First-principles data

- NaSbBrF3 [R32]: r2SCAN mass density 3.69 g/cm³, decomposition energy (negative if stable) 64 meV/atom, cohesive energy per atom 3.48 eV per atom
- TiNb2Fe2Ru2Ga [P-4m2]: PBEsol (remark: the magnetic order is undecided) largest atom-resolved magnetic moment 0.54 μ_B, magnetization 0.00 T, magnitude of the spin polarisation P at the Fermi energy 0.00 %, ferromagnetic stabilization energy relative to the lowest competing magnetic order -2 meV per magnetic atom
- Sc3GaO4 [P21/m]: r2SCAN ΔH_f -3.03 eV per atom
- MnRhAl2(112) surface [I4/mmm]: PBEsol surface energy σ 1.93 J/m^2
- MgZrIrAl [F-43m], (110) surface: r2SCAN E_vac − E_F 3.82 eV
- MnOs [Pm-3m]: r2SCAN total DOS at the Fermi energy 0.43 per eV per atom
- Y2Mn2Te5 [C2/m]: r²SCAN+rVV10 calculated E_g 1.25 eV
- YAuRu2O6 [P-1]: r2SCAN mass density 7.48 g/cm³, decomposition energy (negative if stable) 137 meV/atom, cohesive energy per atom 5.32 eV per atom, total DOS at the Fermi energy 0.21 per eV per atom
- GdNbSiN4 [Cc]: r2SCAN largest atom-resolved magnetic moment 6.89 μ_B, magnetization 0.00 T, ferromagnetic stabilization energy relative to the lowest competing magnetic order -1 meV per magnetic atom
- FeSnN2 [Pna21]: r2SCAN maximum spin polarization of the current over all directions 6 %, maximal altermagnetic spin-splitting energy 0.16 eV, mean altermagnetic spin-splitting energy ⟨ΔE⟩ 0.017 eV, stabilization energy of the best altermagnetic state over the best non-altermagnetic state 17.9 meV per magnetic atom
- YCu3Ge2 [Pmmn], compare: mixture: BEEF-vdW against the same mixture relaxed again ΔE vs. competing-phase mixture (BEEF-vdW) 33 meV/atom
- MgCd2ZnTe4 [I-4]: r2SCAN volume per atom 33.1 Å^3/atom
- Sc3TiMnP5 [Pm]: r²SCAN+rVV10 (remark: the magnetic order is undecided) net spin moment 0.37 μ_B/atom
- GdLuY2RuBr5 [P1]: r2SCAN volume per atom 30.0 Å^3/atom
- NiCo2S4 [Fd-3m]: r2SCAN net spin moment 0.00 μ_B/atom
- LaMoN3 [P4mm], (100) surface: r2SCAN surface energy σ 1.09 J/m^2